First-principles data

With HSEsol, we obtain for hexagonal Ga3MnY2(10-10) surface (space group P6_3/mmc, no. 194) (9.5 Å thick film) an E_vac − EF of 3.2 eV.

Calculations on Sb substituting for Se (site 2 of 3) in a sheet of CuNb2Se6 (1 in 18) with r2SCAN (remark: doubtful) yield an E_vac − EF of 5.3 eV.

With LDA, we obtain for a 2D sheet of monoclinic ZrHfS2Te2 (space group P2/m, no. 10) (3 monolayers) an E_vac − EF of 5.3 eV.

With AM05, we obtain for tetragonal Zn2Pt2Ba(100) surface (space group I4/mmm, no. 139) (10.8 Å thick film) an E_vac − EF of 2.8 eV.

With WC, we obtain for trigonal Ni3PdPt2(11-20) surface (space group P3m1, no. 156) (5.3 Å thick film) an E_vac − EF of 4.9 eV.

Calculations on a (11-20)-oriented slab of AlCoRh2 (approximately 8 Å thick, with Ni on the outermost Al sites) with PBEsol yield an E_vac − EF of 4.6 eV.

With PBEsol, we obtain for orthorhombic AlCo2Zr2(010) surface (space group Immm, no. 71) (13.0 Å thick film) an E_vac − EF of 4.3 eV.

Calculations on the (10-10) surface of MgLaIr2Ge2 (space group P-3m1) (11.2 Å film) with r2SCAN yield an E_vac − EF of 4.5 eV.

With PBEsol, we obtain for a (101)-oriented slab of Cu3Ag2 (approximately 8 Å thick, with Ti on the outermost Ag sites) an E_vac − EF of 4.1 eV.

With HSE06, we obtain for the (110) surface of Sc5As4S (space group I4/m) (12.0 Å film) an E_vac − EF of 3.8 eV.

With HSE06, we obtain for orthorhombic RhMo5Nb6(001) surface (space group Immm, no. 71) (6.8 Å thick film) an E_vac − EF of 4.7 eV.

With HSE06, we obtain for Zn substituting for In in a sheet of In2Po5 (1 in 10) (remark: doubtful) an E_vac − EF of 5.1 eV.

Calculations on orthorhombic SnPd7P2(110) surface (space group Fmmm, no. 69) (5.9 Å thick film) with HISS yield an E_vac − EF of 4.6 eV.

Calculations on the (100) surface of TaNiP (space group Pnma) (9.1 Å film) with HISS yield an E_vac − EF of 5.2 eV.

With PBEsol, we obtain for hexagonal Ir3Cr(0001) surface (space group P6_3/mmc, no. 194) (6.4 Å thick film) an E_vac − EF of 5.5 eV.

With PBEsol, we obtain for tetragonal CuNiLaSi2(100) surface (space group I-4m2, no. 119) (8.2 Å thick film) an E_vac − EF of 3.9 eV.

Calculations on monoclinic NiPt2Mg8(110) surface (space group C2/m, no. 12) (4.3 Å thick film) with r2SCAN yield an E_vac − EF of 3.0 eV.

With r2SCAN, we obtain for tetragonal RuTaHf2(110) surface (space group P4/mmm, no. 123) (9.1 Å thick film) an E_vac − EF of 4.3 eV.

Calculations on a (10-10)-oriented slab of Pd3Ti3Ge2Si (~11 Å thick, indexed on the ordered crystal's axes, outermost Ge replaced by Ta) with HSE06 yield an E_vac − EF of 4.0 eV.

With HSE06, we obtain for the (001) surface of Ag6Al (space group C2/m) (18.8 Å film) an E_vac − EF of 4.0 eV.

Calculations on tetragonal Al3Co2Rh(110) surface (space group P4/mmm, no. 123) (6.1 Å thick film) with HSE06 (remark: doubtful) yield an E_vac − EF of 4.7 eV.

Calculations on monoclinic Mo3Ti2(100) surface (space group C2/m, no. 12) (19.0 Å thick film) with WC yield an E_vac − EF of 3.5 eV.

Calculations on the (100) surface plane of rammelsbergite (NiAs2) (9.5 Å thick film) with PBEsol yield an E_vac − EF of 4.8 eV.

With r2SCAN, we obtain for a (101)-oriented slab of In3Sr2Ba (approximately 8 Å thick, {310} in cubic notation, with aluminum replacing the outermost indium) (remark: doubtful) an E_vac − EF of 2.9 eV.

With PBEsol, we obtain for tetragonal CuPtCo(100) surface (space group I4mm, no. 107) (5.3 Å thick film) an E_vac − EF of 5.0 eV.

Calculations on a (100)-oriented slab of GaZn2CaSi (~8 Å thick, indexed on the ordered crystal's axes, outermost Ca replaced by Ba) with optB88-vdW yield an E_vac − EF of 3.0 eV.

With HSE03, we obtain for hexagonal SnZrScC(11-20) surface (space group P-6m2, no. 187) (8.3 Å thick film) an E_vac − EF of 3.4 eV.

With v2-sregTM, we obtain for tetragonal In4Pt(101) surface (space group P4/nbm, no. 125) (4.3 Å thick film) an E_vac − EF of 4.1 eV.

Calculations on a 2D sheet of Pt2Nb2Se3STe4 with r2SCAN (remark: doubtful) yield an E_vac − EF of 4.5 eV.

Calculations on a (100)-oriented slab of HfScMg (approximately 8 Å thick, with Ag on the outermost Mg sites) with PBEsol yield an E_vac − EF of 3.5 eV.

With BLYP, we obtain for tetragonal Ni2CaSiAs(100) surface (space group I4mm, no. 107) (7.9 Å thick film) an E_vac − EF of 3.8 eV.

Calculations on a (10-10) film of Nb2RuAl3 (about 13 Å thick (on the ordered crystal's own axes), with Si for the outermost Al) with HISS+SOC yield an E_vac − EF of 4.1 eV.